DFT results

| compound | space group | theory | absorption of a small sphere in water (400 to 700 nm) [μm²/μm³] | absorption of a small sphere in water (700 to 1350 nm) [μm²/μm³] |
|---|---|---|---|---|
| SrMg₂Sn | P4/nmm, no. 129 | r²SCAN | 13 | 7.0 |
| Y₃ScGe₂C | Immm, no. 71 | r²SCAN | 16 | 4.7 |
| Y₆Ga₂Al | Immm, no. 71 | r²SCAN | 21 | 5.2 |
| CaLaNiPd | Amm2, no. 38 | r²SCAN | 18 | 6.3 |
| Eu2SiN3 | Cmce | r²SCAN | 6.3 | 1.8 |
| WFe2Zn | Fm-3m | r²SCAN | 9.8 | 3.9 |
| Sc₄PtAg₂In | R3̄m, no. 166 | r²SCAN | 22 | 8.8 |
| SrCaIr₂Si₂ | P4mm, no. 99 | r²SCAN | 22 | 8.1 |
| Y6Au2Al | Immm | r²SCAN | 23 | 5.7 |
| Pt₂NiSn | I4/mmm, no. 139 | r²SCAN | 17 | 4.6 |
| MnCoAs₂ | P3̄m1, no. 164 | r²SCAN | 18 | 6.0 |
| TiVMoPt | F4̄3m, no. 216 | r²SCAN | 7.4 | 2.6 |
| Ti₃IrN | Cmcm, no. 63 | r²SCAN | 12 | 4.3 |
| Ba₃LaAl₈ | R3m, no. 160 | r²SCAN | 15 | 4.4 |
| Ba₂RhZnN | P4/mmm, no. 123 | r2SCAN+rVV10 | 29 | 10 |
| YRh₂Ga | R3̄m, no. 166 | r²SCAN | 17 | 4.4 |
| Y₄PtIn₃ | P4/mmm, no. 123 | r²SCAN | 17 | 6.2 |
| BaCuSn₂ | Cmmm, no. 65 | r²SCAN | 20 | 7.6 |
| LaNi₄Zn₈ | I4/mmm, no. 139 | r²SCAN | 16 | 5.5 |
| ThSi2-type yttrium disilicide | - | r²SCAN | 16 | 3.8 |
| TiVCu | P4/nmm, no. 129 | r²SCAN | 11 | 4.4 |
| La₂Pd₄In₅ | Fmmm, no. 69 | r²SCAN | 20 | 6.2 |
| SrPt₂CuAl | I4̄m2, no. 119 | r²SCAN | 20 | 7.8 |
| Y2In | P63/mmc | r²SCAN | 18 | 5.6 |